DFT results

When CdGaSbTe [R3m] is calculated with PET-OMAD-S (machine-learned potential) (remark: without LO-TO splitting), the highest optical phonon frequency at Γ is 204 cm-1.
When Sn4GeTe5 [R-3m] is calculated with PET-MAD-S 1.6 (machine-learned potential) (remark: without LO-TO splitting), the highest optical phonon frequency at Γ is 143 cm-1.
We ran DFT (PBEsol) on Pd₂La₂Mg₃ [C2/m] (remark: without LO-TO splitting) and found that its highest optical phonon frequency at Γ is 260 cm-1.
When SnGeSTe [Pm] is calculated with rVV10 (remark: without LO-TO splitting), the highest optical phonon frequency at Γ is 269 cm-1.
We ran DFT (PBEsol) on La3FeC3 [Cmcm] (remark: without LO-TO splitting) and found that its highest optical phonon frequency at Γ is 706 cm-1.
We ran DFT (PBEsol) on MnK₂GeF₆ [R3̄] (remark: without LO-TO splitting) and found that its highest optical phonon frequency at Γ is 433 cm-1.
When In2PSb [Cm] is calculated with DFT (PBEsol) (remark: without LO-TO splitting), the highest optical phonon frequency at Γ is 308 cm-1.
When RuCaBN [P4/nmm] is calculated with PET-OMAD-S (machine-learned potential) (remark: without LO-TO splitting), the highest optical phonon frequency at Γ is 1301 cm-1.
When Zn₂Cd₂Se₃Te [R3m] is calculated with DFT (PBEsol) (remark: without LO-TO splitting), the highest optical phonon frequency at Γ is 224 cm-1.
We ran SevenNet-0 (machine-learned potential) on RhPd3As8 [R-3] (remark: without LO-TO splitting) and found that its highest optical phonon frequency at Γ is 239 cm-1.
We ran DFT (PBEsol) on Ru₅Nb₂Ti₃ [P2/m] (remark: without LO-TO splitting) and found that its highest optical phonon frequency at Γ is 299 cm-1.
When Cu₂PtFe [I4̄m2] is calculated with SevenNet-0 (machine-learned potential) (remark: without LO-TO splitting), the highest optical phonon frequency at Γ is 199 cm-1.
We ran DFT (PBEsol) on Al₃AuRh₂Zr₃ [P6̄2m] (remark: without LO-TO splitting) and found that its highest optical phonon frequency at Γ is 332 cm-1.
When Sn2Si5 [C2/m] is calculated with DFT (PBEsol) (remark: without LO-TO splitting), the highest optical phonon frequency at Γ is 473 cm-1.
We ran DFT (PBEsol) on Bi₂ZnSr₆ [P6̄2m] (remark: without LO-TO splitting) and found that its highest optical phonon frequency at Γ is 130 cm-1.
We ran DFT (PBEsol) on Hf2Ta2NbC5 [I4/mmm] (remark: without LO-TO splitting) and found that its highest optical phonon frequency at Γ is 653 cm-1.